DFT results

compound, symmetry, system, method, result, lab value
Mn2FeNi3, Pmmm, -, RPBE, electronic DOS in a window of about ±0.2 eV centered on the Fermi energy 0.767 states/eV per atom; near-E_F spin polarization -38.67 %; largest single-site spin moment (m_max) 3.302 μ_B, -
fluorite cerium(IV) oxide, -, "(111) in-plane biaxial strain of +2%, no out-of-plane cell relaxation", DFT-LDA, calculated bandgap 1.80 eV, unstrained CeO2 (Fm-3m): band gap = 3.2 eV (bulk)
Sn3S2Se, P-3m1, -, PET-MAD-S 1.6 (machine-learned potential), formation energy from the elements -0.42 eV atom⁻¹, -
Nb2Si3C5, R3m, pressure: 4 GPa, GGA-PBEsol, electronic DOS in a window of about ±0.2 eV centered on the Fermi energy 0.245 states/eV per atom, -